Simulation summary

Formula  Case  Theory  Remark  Result
β-Si3N4(0001) with 6.0 OH and 6.0 NH per nm²  reaction OH* + aniline → NHPh* + H2O, 1.50 nm² cell  HSE06-D3(BJ)//r²SCAN+rVV10  not checked against measurements; the slab has a lower form  adsorbed-product state energy with respect to the isolated reactants 0.24 eV; reaction energy from the separated reactants to the separated products 0.70 eV; reaction energy including product desorption, relative to the separated reactants, with the surface annealed 0.28 eV; desorption energy E_des of the gas-phase product 0.46 eV
surface reaction C2H5_ads → CH3_ads + CH2_ads at the Si/Ti-terminated (0001) surface of Ti5Si3  -  RPBE//rev-vdW-DF2  not checked against measurements; its magnetic state may differ from rev-vdW-DF2's; the program warned about an electronic state  reaction energy at infinite separation of the adsorbed species -0.32 eV
clean Ru(0001) surface  reaction [C6H6N]* + Ru(PhEt)(Et-chd) → [C6H6N]Ru(PhEt)* + Et-chd (Ru(PhEt)(Et-chd) = (1-ethyl-1,4-cyclohexadiene)(ethylbenzene)ruthenium) at a full inhibitor layer of aniline (bound by aniline → C6H6N* + ½ H2; 1.9 per nm²), less one molecule per cell,, 1.57 nm² cell  optB88-vdW//r²SCAN+rVV10  not checked against measurements  reaction energy from the separated reactants to the separated products -1.43 eV
the reaction CoH(PF3)4* → Co(PF3)4* + H* on Co/Si-terminated CoSi(100)  -  rev-vdW-DF2  this method puts whole depositions too far uphill  reaction energy at infinite separation of the adsorbed species -0.10 eV